DFT results

[PBEsol on HSE06 geometries] monoclinic HfO2 [P21/c], S on O's site next to Si on Hf's site, charge +1, spin 1/2, on the O site with 4 Hf at a mean 2.20 Å, about C1 symmetry, nucleus: S with 1 Si at 2.18 Å, 1 O at 2.35 Å and 3 Hf at 2.57 to 2.76 Å, part of the defect and with the most spin (remark: this charge is never the stable one; the isotropic part lacks core polarization): isotropic ³³S hyperfine coupling a = 28.8 MHz, axial ³³S hyperfine coupling b (A∥ = a + 2b) = 47.4 MHz
[rev-vdW-DF2] SiO2(101) (α-cristobalite, 4.9 single silanols/nm²), band of the torsion of OH bonded to Si (one mode per cell) at the reacting site before the step O-HfCl3* + MeOH → O-HfCl2(OMe)* + HCl (earlier: HfCl4 binds at O-H and loses Cl as HCl), A_cell = 1.6 nm² (remark: such values missed their lab check in r2SCAN+rVV10): harmonic wavenumber = 501 cm-1